1. Hf2Sn (I4/mmm, #139), -1.5% biaxial strain in the (001) plane: DFT (LDA) average vF 3.329 10⁵ m/s
2. NiTeMoO6 (P21212, #18): rVV10 (remark: not the ground state) formation energy -1.52 eV per atom
3. ScLiAlSn (Pmmm), on the lattice of ScAgAlSn: HSE12s incompressibility 58 GPa
4. In3Se2S (P3m1), at 1.5 GPa: HSE06+D3 lattice constant a 3.936 Å, c lattice constant 24.44 Å, ρ_calc 5.414 g/cm³, mean nearest-neighbour (NN) spacing 2.583 Å, shortest In nearest-neighbour distance 2.524 Å, first-shell In bond distance (max.) 2.769 Å